r²SCAN gives In2 La1 Mg1 Zn1 [I4̄m2, tetragonal] a calculated band-gap energy of 0.00 eV.

r²SCAN gives As2 Ti3 [Pnma, orthorhombic] an average Ti Bader charge of 1.17 e and an average As Bader charge of -1.75 e.

r²SCAN gives Cu1 Rh1 Sb2 Sr1 [P4/nmm, tetragonal] an imaginary part of the interband dielectric function at 3 eV of 8.7 and an imaginary part of the interband dielectric function at 5 eV of 7.9.

r²SCAN predicts that LaMgRh [Pnma] has an optical reflectivity R at 450 nm of 55 %, an optical reflectivity R at 550 nm of 56 %, an optical reflectivity R at 633 nm of 51 % and an optical reflectivity R at 650 nm of 51 %.

r2SCAN+rVV10 shifted to the HSE06 gap gives Br8 Cs1 H2 Sb1 [P1̄, triclinic] a calculated absorption threshold measured from the band-gap energy of 0.00 eV, a photon energy hν at the 10 per micron onset of direct absorption of 2.50 eV, an α at 589 nm (direct transitions only) of 2.0 per μm and an ideal solar conversion efficiency of a 0.5 micron thick PV cell without phonon-assisted absorption of 21.7 %.

r²SCAN predicts that Y2ZnGa9 [P4/mmm] has an optical reflectivity R at 450 nm of 79 %, an optical reflectivity R at 550 nm of 77 %, an optical reflectivity R at 633 nm of 76 % and an optical reflectivity R at 650 nm of 76 %.

r²SCAN predicts that Co2 Fe1 Pt8 [C2/m, monoclinic] has a modulus of the Fe atomic spin moment with SO coupling of 3.46 Bohr magnetons, a modulus of the Co atomic spin moment with SO coupling of 2.24 Bohr magnetons, a modulus of the Pt atomic spin moment with SO coupling of 0.31 Bohr magnetons and a total spin magnetic moment with spin-orbit coupling of 10.00 μB per formula unit.

r²SCAN gives Ac(SeO4)Cl [C2/m] a conduction-band effective mass along b of 0.56 m0, an electron mass 22° off the ab-plane normal of 0.99 m0 and an electron m* at 8° relative to [101̄] of 1.5 m0.